Computed values

r2SCAN gives CsNbCl6 (caesium hexachloroniobate(V)) [R-3m] a volume per atom of 32.2 Å³ per atom. r2SCAN gives Hg3SSe2 [P3m1] a volume per atom of 28.5 Å³ per atom.